DFT results

Q: What does r²SCAN give for CaMgCd₂Te₄(100) surface (space group I4̄)?
A: The surface energy σ is 0.6 J m⁻².